First-principles data

Formula  Symmetry  System  Theory  Remark  Result
monoclinic Ga2Al3  C2/m, monoclinic  -  r²SCAN  doubtful  near-Fermi-level density of states (DOS, window half-width ≈ 0.4 eV) 0.345 states/eV per atom
In3PAsSb  Cm  (010) surface, 8.7 Å film  GGA-PBE  doubtful: it includes the strain energy of another functional's geometry  surface energy γ 0.41 J m⁻²
orthorhombic FeCoNi2B2  Fmm2, orthorhombic  -  MACE-MPA-0 (machine-learned potential)  -  shear modulus (VRH average) 115.9 GPa; Young's modulus (Voigt–Reuss–Hill average) 300.1 GPa
CdSnPSb  R3m  (11-20) surface, 6.6 Å film  PBE+D3  -  conduction band minimum below the vacuum level 4.95 eV
monoclinic Ga4SeS2Te3  Cm, monoclinic  -  PBE+D3(BJ)  -  near-Fermi-level density of states (DOS, window half-width ≈ 0.4 eV) 0.273 states/eV per atom; Ga4Se3Te3–Ga4S3Te3 mixing energy (Cm endmembers as reference) 19.3 meV atom⁻¹
Ca4HfSn3O12  P-1  -  SevenNet-l3i5+D3(BJ) (machine-learned potential)  -  formation enthalpy -2.66 eV atom⁻¹
cubic Sc4Co7Ge6  Im-3m, cubic  point defect V_Ge^{0}, 34-atom cell, from the pure elements  r²SCAN  -  defect formation enthalpy ΔHf 3.46 eV
tetragonal In2BP2As(1 0 0) slab  I-4m2, tetragonal  7.6 Å film  GGA-PBE  doubtful: it includes the strain energy of another functional's geometry  surface energy γ 0.29 J m⁻²
trigonal Ta2VC3  P-3m1, trigonal  point defect v_V^{0}, 24-atom cell  GGA-PBE  -  near-Fermi-level density of states (DOS, window half-width ≈ 0.4 eV) 0.326 states/eV per atom
La2O3  C2/m  N substituting for O (4-fold site), under -2.4% of biaxial strain in the (10-10) plane, 1 in 24  MACE-MPA-0 (machine-learned potential)  -  ΔE_sub 4.77 eV
monoclinic Lu2TaNbO8  P2, monoclinic  -  MACE-MPA-0 (machine-learned potential)  -  bulk elastic modulus 112 GPa
orthorhombic CrTiZrN3(0 1 0) slab  Imm2, orthorhombic  8.8 Å film  r²SCAN  -  near-Fermi-level density of states (DOS, window half-width ≈ 0.2 eV) 0.279 states/eV per atom; spin polarization around the Fermi energy -54.75 %; highest spin moment of any atom 3.211 Bohr magnetons